Simulation summary

| Formula | Space group | System | Method | Remark | Result |
|---|---|---|---|---|---|
| substitutionally Br-doped HfS2 (P-3m1, 1.04% of S sites, 3.1×10²⁰ cm⁻³) | - | bulk layered structure, periodically repeated neutral impurities, r2SCAN+rVV10 lattice of the pure host, spin-orbit coupling not included | r²SCAN on r²SCAN+rVV10 geometries | the same calculation in HSE06 missed its lab check | electron conductivity effective mass 0.688 mₑ; bare plasma energy 0.789 eV |
| normal Si–Si bond in the vicinity of the Si0.5Ge0.5(001)/SiO2 interface (Si0.5Ge0.5 at the in-plane lattice constant of Si) | - | 1.6 Å into the Si0.5Ge0.5 from interface 1, total charge 0, reaction: Si-Si + NH3 → Si-NH2 + H-Si | HSE06 + transition-state theory with a kT/h prefactor | one path at one site in one model; the bonds that change differ from those named; an end point may not be fully relaxed; the start differs between HSE06 and r2SCAN; not checked against measurements | log10(k_forward [s⁻¹]), ZPE included, at 125 °C -18.7; log10(k_forward [s⁻¹]), ZPE included, at 400 °C -5.5 |
| cubic Mo3Al | Pm-3n, no. 223 | vacancy-mediated Sc diffusion, substitutional on the Mo site, paired with V_Mo | DFT (r2SCAN) | not checked against measurements; an upper bound; activation energies built on it missed their lab check | diffusion barrier along [010] 4.02 eV; upper bound on the migration barrier for three-dimensional diffusion 4.15 eV; highest transition-state energy among the impurity hops, referenced to the ground-state impurity–vacancy complex 2.84 eV |
| α-cristobalite SiO2(101) with 4.9 single silanols per nm² | - | band of the torsion of OH bonded to Hf (the higher in wavenumber of 2 such; one mode per cell) at the reacting site before the step O-HfCl(OH)2* + H2O → O-Hf(OH)3* + HCl (earlier: HfCl4 binds at O-H and loses Cl as HCl, then H2O replaces the grafted group's Cl with OH, releasing HCl (twice)), 1.6 nm² cell | DFT (PBEsol) | such values missed their lab check in r2SCAN+rVV10; less sure, as it couples to atoms that were held | harmonic vibrational wavenumber ν̃ 436 1/cm |
| SiO2/Si(110) interface | - | added F atom (bonded to 1 Si at 1.59 Å; 2.0 Å into the amorphous SiO2 from the interface) at a Si dangling bond (backed by two O and one Si) with added F (charge 0; 1.7 Å into the amorphous SiO2 from the interface) in a stack | HSE06 ΔSCF | atoms' shifts narrowly missed their lab check; one small model of the interface | F 1s BE (vs. Si VBM, calibrated to one measured peak) 685.45 eV |
| tetragonal CuAl2 | I4/mcm, no. 140 | vacancy-mediated Y diffusion, substitutional on the Al site, paired with V_Al | DFT (r2SCAN) | this method missed its lab check; an upper bound | activation energy of diffusion at a fixed vacancy concentration 0.61 eV |
| zircon-type ZrSiO4 | - | defect pair of a P-for-Si substitution and an interstitial H atom, charge 0, Cs symmetry, local vibrational mode: the 2nd highest of 5, a bend or wag of H across its bond to P | HSE06 at r²SCAN's lattice | - | ω_harm 1510 1/cm |
| oxidative addition of HI to Rh(hfac)(CO)2 in the gas phase, giving RhH(hfac)I(CO)2 | - | hfac: hexafluoroacetylacetonate | ωB97X-D3(BJ) | - | Hirshfeld charge on Rh in the product 0.36 e |
| Zn4SeS3 | P-43m | Sb on S's site, an ordered alloy | hybrid DFT (HSE06) | not checked against measurements | full width at half maximum of the emission band at 300 K for electron capture at charge 0 0.39 eV |
| cubic SrTiO3 (Pm-3m) doped with Sb on 6.25% of the Ti sites (1.0×10²¹ cm⁻³) | - | regularly spaced neutral dopants, constrained to the pristine r2SCAN cell, no SO coupling | LAK on r²SCAN geometries | the same calculation in HSE06 missed its lab check; forms that distort the whole host were lower | computed Δ(EC − EV) on doping for the host-like band edges 0.187 eV |
| layer of adsorbed AlF on Al-terminated D0₂₃-ZrAl3(110) | - | A = 1.47 nm² | rev-vdW-DF2 | not checked against measurements | E_ads per adsorbate at 0.7 nm⁻² (average, negative = bound) -1.64 eV; E_ads per adsorbate at 10.2 nm⁻² (average, negative = bound) -1.93 eV; E_ads per adsorbate at 12.2 nm⁻² (average, negative = bound) -1.84 eV; E_ads per adsorbate at 12.9 nm⁻² (average, negative = bound) -1.81 eV; E_ads per adsorbate at 13.6 nm⁻² (average, negative = bound) -1.77 eV |
| ZrO2 in the tetragonal P42/nmc structure with La replacing 6.25% of the cations and Cl replacing 3.12% of the anions | - | fully relaxed Zr30La2O62Cl2 supercell, one special quasi-random structure | r²SCAN+rVV10 | the tetragonal cell is distorted, and is tetragonal only on average | effective coordination number (ECN) of O 3.3; mean bond distance of O to its bonded neighbours 2.158 Å |